Calculated properties

slab model of the orthorhombic Pca21 HfO₂ (101) surface (free-standing, 8 cation layers), P ∥ c, 1 × (O → 2 Cl) per face, 36 Å² cell
functional: r2SCAN+rVV10
remark: not checked against measurements; includes the effect of the field from its faces' net charge; the bare film is only metastable; it may have no barrier to the lower form; only metastable
ΔE per O → 2 Cl exchange vs. the bare slab (HCl in, H₂O out, negative if favorable): -2.909 eV

slab model of the orthorhombic Pca21 ZrO₂ (011) surface (free-standing, 8 cation layers), polar axis along c, 1 H₂O adsorbed on each surface and 1 H⁺ transferred from the positive to the negative surface per 38 Å² cell
functional: LDA on r2SCAN+rVV10 geometries
remark: not checked against measurements; the bare film is only metastable
total adsorption energy E_ads of H₂O per cell, referenced to the clean film (negative = exothermic): -4.722 eV

slab model of the orthorhombic Pca21 Hf₀.₅Zr₀.₅O₂ (100) surface (free-standing, 4 cation layers), polarization along c, alternating Hf and Zr planes, 2 O per 26 Å² cell on each surface replaced by 2 F each
functional: HSE06 on r2SCAN+rVV10 geometries
remark: not checked against measurements; the bare film is only metastable
ΔE per O → 2 F exchange vs. the bare slab (HF in, H₂O out, negative if favorable): -1.990 eV
Δ(E_vac − E_VBM) relative to the bare film (bulk VBM, mean of the two faces): 1.74 eV